Task: estimate the r2SCAN+rVV10 result for the band of the C-H stretch of CH bonded to two C and Hf (5 modes per cell) at the reacting site after the step O-H* + O-Hf(C5H5)(NMe2)2* → (O)2Hf(C5H5)(NMe2)* + HNMe2 (earlier: HfCp(NMe2)3 binds at O-H and loses NMe2 as HNMe2) on amorphous SiO2 with 4.1 OH per nm² (1.5 nm² cell) (remark: such values missed their lab check in r2SCAN+rVV10; one small patch, and a learned potential made the glass; the product may have lower forms).
Answer: harmonic wavenumber (intensity-weighted mean) 3222 cm-1, anharmonic wavenumber (Morse estimate) 3098 cm-1 and harmonic wavenumber with D in place of H 2394 cm-1

Q: What does RPBE at r2SCAN's lattice give for the nitrogen-carbon pair (N(i)–C(Si)) in c-Si (charge 0, C1 symmetry, local vibrational mode: the 3rd highest of 5, mainly a stretch of Si-C)?
A: The harmonic wavenumber (64-site cell, one k-point) is 658 cm-1.